Computed values

Compound; Space group; Functional; Result
Rb2NiOs3O12 (rubidium nickel osmium oxide); C2, No. 5; r2SCAN; "first-neighbor distance r(Os–O) 1.78 Å; first-neighbor distance r(Ni–O) 1.95 Å; first-neighbor distance r(Rb–O) 3.01 Å"
AgAl(SO4)2; C2/m, No. 12; r2SCAN; elastic stiffness constant C46 21.6 GPa
defect stannite zinc indium selenide; -; r2SCAN+rVV10; "electron mass m* in the basal (ab) plane 0.14 m_e; conduction-band effective mass along c 0.19 m_e"
Hf5Ti5Si6; Amm2; r2SCAN; "unscreened intraband plasma energy 2.63 eV; lowest of the three principal unscreened plasma energies 2.35 eV; lowest plasmon energy 18.22 eV; αs (opaque sample) 47 %; VLT (10 nm film) 19 %; hyperbolic bandwidth 0.00 eV"
Cu6TaNbSe8 (copper tantalum niobium selenide); F-43m, No. 216; r2SCAN; me* 1.20 m_e
SrAg2AsS4; I222, No. 23; r2SCAN; centroid of the occupied S 3p PDOS (EF = 0) -3.83 eV
C10H12AgN3O6; P-1, No. 2; r2SCAN+SOC; "spin splitting of the valence band 0.00 meV; VB spin-splitting coefficient α 0.00 eV Å; spin-orbit-induced spin splitting in the conduction band 0.00 meV; conduction-band spin-splitting coefficient α 0.00 eV Å"
ZnInSb; Pnma; r2SCAN+rVV10; "reflectance at 450 nm 74 %; reflectance at 550 nm 73 %; reflectance at 633 nm 68 %; reflectance at 650 nm 68 %"